With LDA, we obtain for lead incorporated on the tin sublattice (PbSn) (site 5 of 7) in Ni6Sn7Bi (Pm) (site fraction 1/14) (remark: doubtful: it includes the strain energy of another functional's geometry) a substitution energy of 0.8 eV. With GAM, we obtain for zinc incorporated on the cobalt sublattice (ZnCo) (next to 11 Co and 1 Si) in Co8Si (I4/mmm) (site fraction 1/24) (remark: doubtful: it includes the strain energy of another functional's geometry) a substitution energy of 0.3 eV. With r2SCAN-L, we obtain for gallium incorporated on the magnesium sublattice (GaMg) (site 3 of 3) in Mg5Zn3O8 (P2/m) (site fraction 1/10) (remark: doubtful: it includes the strain energy of another functional's geometry) a substitution energy of 4.4 eV. Calculations on tin incorporated on the silicon sublattice (SnSi) in Ti2CSi MAX phase (site fraction 1/8) with PBEsol yield a substitution energy of 0.6 eV. With BEEF-vdW, we obtain for In substituting for Si (next to 1 Mo, 5 Pt and 2 Si) in MoPt2Si3 (Pmc21) (1 in 12) a substitution energy of 1.1 eV. With r2SCAN+rVV10, we obtain for Ca substituting for Zr in ZrTe (P-6m2) (1 in 18) a substitution energy of 0.0 eV. With PBEsol, we obtain for Fe substituting for Co in CoPd5 (R32) (1 in 4) a substitution energy of -0.6 eV. With HSE06, we obtain for chlorine incorporated on the oxygen sublattice (ClO) in Zr3O (R-3c) (site fraction 1/8) (remark: doubtful: it includes the strain energy of another functional's geometry) a substitution energy of 4.8 eV. With HSE06, we obtain for Cd substituting for Mg in MgYAu2 (Fm-3m) (1 in 8) a substitution energy of 0.3 eV. With r²SCAN, we obtain for tin incorporated on the indium sublattice (SnIn) in LaScIn (P4/nmm) (site fraction 1/8) a substitution energy of -0.8 eV. Calculations on iron incorporated on the manganese sublattice (FeMn) in Mn3Co8Si5 (Pm-3m) (site fraction 1/6) with r²SCAN yield a substitution energy of 0.2 eV. Calculations on arsenic incorporated on the tellurium sublattice (AsTe) (next to 2 Ga and 1 In) in In4Ga2Te3Se3 (Cm) (site fraction 1/9) with HSE06+D3(BJ) (remark: doubtful: it includes the strain energy of another functional's geometry) yield a substitution energy of 1.2 eV. Calculations on chlorine incorporated on the sulfur sublattice (ClS) (site 1 of 2) in Zn5S2SeTe2 (Cm) (site fraction 1/6) with PBEsol yield a substitution energy of 1.4 eV. With r²SCAN, we obtain for Zr substituting for Ti in HfTiGe4 (C2/m) (1 in 6) a substitution energy of -0.4 eV. Calculations on magnesium incorporated on the germanium sublattice (MgGe) (site 2 of 3) in IrGe4 (P3121) (site fraction 1/24) with AM05 (remark: doubtful: it includes the strain energy of another functional's geometry) yield a substitution energy of 0.4 eV. With PET-OMat-S (machine-learned potential), we obtain for Cd substituting for Ag (site 2 of 2) in MgAg2SnTe4 (I-4) (1 in 8) a substitution energy of -0.4 eV.